Formula, Space group, System, Functional, Remark, Result
bare Ti(0001), -, "ordered monolayer of the phosphonic acid C8H19O3P (R-PO(OH)2 → RPO3H* + ½ H2, R = octyl), 3.37 molecules per nm², 1 per cell", optB88-vdW on rev-vdW-DF2 geometries, not checked against measurements; r2SCAN+rVV10's magnetism here may be an artefact; noisy by about 0.05 eV, WF of the uncoated surface 4.58 eV
the gas-phase addition WO2Cl2 + HF → WO(OH)Cl2F, -, -, transition-state theory with Eckart tunneling on ωB97M-V//ωB97X-D3(BJ), "not checked against measurements; part of the path wasn't followed, so the barrier may be higher; may be far slower at low pressure", base-10 logarithm of the high-pressure-limit probability of reaction per collision at 100 °C -7.8; base-10 logarithm of the high-pressure-limit probability of reaction per collision at 200 °C -7.1; base-10 logarithm of the high-pressure-limit probability of reaction per collision at 300 °C -6.6; base-10 logarithm of the high-pressure-limit probability of reaction per collision at 400 °C -6.2
clean NiAl(110) surface, -, "ordered monolayer of the thiol C4H10S (R-SH → RS* + ½ H2, R = butyl)", optB88-vdW on rev-vdW-DF2 geometries, this kind of calculation missed its lab check, "energetically most favourable coverage on a per-molecule basis, of 3.46 and 4.33 4.33 molecules/nm²"
Ga dangling bond back-bonded to three N atoms near the interface of SiO2 on the polar faces of Al0.25Ga0.75N, -, "0.6 Å into the Al0.25Ga0.75N from interface 1, the metal face, (0001), of Al0.25Ga0.75N against SiO2, total charge 0, reaction: Ga• + HF → Ga-F + H", r²SCAN+rVV10, one path at one site in one model; not checked against measurements, asymptotic reaction energy (separated reactants to separated products) 0.40 eV
the reaction RhF6* → RhF5* + F* on Rh(111) precovered with 23.8 B per nm², -, 1.01 nm² cell, harmonic transition-state theory on RPBE//rev-vdW-DF2, "the surface itself rearranges; the layer rearranges into a lower form than its reference; an adsorbed state may be short-lived; the layer has a lower arrangement that the search missed; counts from the reactant's rearranged layer; may be too fast, as any rise to the separated fragments isn't counted", "log10(k1/s⁻¹), forward step, T = 200 °C 13.0; log10(k1/s⁻¹), forward step, T = 300 °C 13.1; log10(k1/s⁻¹), forward step, T = 400 °C 13.1"
amorphous In-Ga-Zn oxide (In:Ga:Zn = 3:2:1), -, "O atom (bonded to 3 In and 1 Ga; 3.57 Å from the defect) at an O vacancy (charge +2; the missing O was bonded to 1 In, 1 Ga and 1 Zn; nearest metals Ga at 2.1 Å, Zn at 2.1 Å, In at 2.2 Å, Ga at 3.1 Å and Ga at 3.3 Å)", r2SCAN meta-GGA, such values missed their lab check; a learned potential made the glass, ¹⁷O NMR quadrupolar coupling parameter C_Q 2.46 MHz; quadrupolar asymmetry parameter ηQ 0.39
W2C, P-31m, "Sn on C's site, the lowest of the inequivalent sites", r2SCAN meta-GGA, not checked against measurements, "Sn impurity formation energy, referenced to bulk Sn and diamond 7.34 eV"
"loss of one H atom from adsorbed CCHCHCHCCHCHC to the Pt(111) surface, leaving CCHCHCCCHCHC* and H*", -, -, harmonic transition-state theory on r²SCAN+rVV10//rev-vdW-DF2, the same calculation in rev-vdW-DF2 missed its lab check on barriers, "log10(k1/s⁻¹), forward step, T = 200 °C 5.7; log10(k1/s⁻¹), forward step, T = 300 °C 7.0; log10(k1/s⁻¹), forward step, T = 400 °C 8.0; common logarithm of the rate constant of the back reaction in s⁻¹ per site, at 300 °C and unit coverages 5.9"
2H-MoS2 (P63/mmc) with Se on 6.25% of the S sites (2.3×10²¹ cm⁻³), -, "bulk layered crystal, periodic array of neutral dopants, at the undoped r2SCAN+rVV10 lattice, no spin-orbit coupling", r²SCAN on r²SCAN+rVV10 geometries, not checked against measurements, "ratio of doped to pristine conduction band velocity where EF would lie with one electron per dopant, corrected for the array's zone folding 1.04; unfolded conduction band (CB) weight at the Fermi level for an electron density equal to the dopant density 98 %; proportion of conduction-band wavefunction weight on Se sites at EF assuming one electron per dopant 2.3 %; fraction of the conduction band on the replaced host atom prior to doping, at the filling level for one electron per dopant 1.8 %"
monoclinic HfO2, "P2_1/c, no. 14", "Ca incorporated on the Hf sublattice adjacent to Nb incorporated on the Hf sublattice (Ca_Hf–Nb_Hf), lowest-energy configuration for each charge state", DD-r²SCAN, the pair may not be bound; not checked against measurements, "defect relaxation volume in charge state -3 at EF = E_VBM 14.4 Å³; relaxation volume for q = -3, EF at the CBM 10.6 Å³"
α-cristobalite SiO2(101) with 4.9 single silanols per nm², -, "gain peak (mostly the O-H stretch of OH bonded to Hf; the higher in wavenumber of 2 such) in the infrared difference spectrum (after less before, reacting groups only, field normal to the surface, 20 cm-1 line width) of the step O-HfCl2(OH)* + H2O → O-HfCl(OH)2* + HCl (earlier: HfCl4 binds at O-H and loses Cl as HCl, then H2O replaces the grafted group's Cl with OH, releasing HCl), 1.6 nm² cell", r²SCAN+rVV10, such values missed their lab check in r2SCAN+rVV10; the product may have lower forms, vibrational frequency in the harmonic approximation 3939 cm⁻¹
monoclinic ZrO2, P21/c, Mo on Zr's site, DD-RSH-CAM, this charge state isn't settled, "nearest-neighbour Mo–O distance, charge state +2 1.78 angstrom; Mo off-site displacement, q = +2 0.08 angstrom; nearest-neighbour Mo–O distance, charge state +1 1.87 angstrom; Mo off-site displacement, q = +1 0.07 angstrom; nearest-neighbour Mo–O distance, charge state 0 2.01 angstrom; Mo off-site displacement, q = 0 0.04 angstrom"
Nb2N, P-31m, "Ge migration by the vacancy mechanism, on Nb's site, paired with a vacancy of Nb", r2SCAN meta-GGA, not checked against measurements, "vacancy–solute binding energy, positive for attraction 0.90 eV"
dissociation of SiH3Cl* into SiH2Cl* and H* on the Si-terminated NiSi2(111) surface precovered with 15.6 Si atoms/nm², -, simulation cell of 1.15 nm² in the surface plane, RPBE//rev-vdW-DF2, "the reactant is unbound in this method, so this means little", "intrinsic activation energy of the surface step, from the adsorbed reactant 0.91 eV"
the reaction MoCp(CO)2(NO)* + O* → Mo(cyclo[CCHCHCHCH])(CO)2(NO)* + OH* on Mo(111), -, -, harmonic transition-state theory on optB88-vdW//rev-vdW-DF2, "the same calculation in rev-vdW-DF2 missed its lab check on barriers; an adsorbate's ring lies on the surface, and has nearly left its metal; further bonds break past the saddle", "log₁₀(k1/s⁻¹), forward step, per site with θ = 1 for each adsorbed reactant, T = 200 °C 1.1; log₁₀(k1/s⁻¹), forward step, per site with θ = 1 for each adsorbed reactant, T = 300 °C 3.1; log₁₀(k1/s⁻¹), forward step, per site with θ = 1 for each adsorbed reactant, T = 400 °C 4.6"
heavily doped InSb (F-43m) with 3.12% substitution of In by Cd ([Cd] = 4.5×10²⁰ cm⁻³), -, "periodically arranged neutral impurities, cell dimensions from r2SCAN+rVV10 for the undoped crystal, no spin-orbit interaction", TASK on r²SCAN geometries, not checked against measurements, E_VBM − EF of the pure host at equal hole concentration with a homogeneous compensating background charge 0.210 eV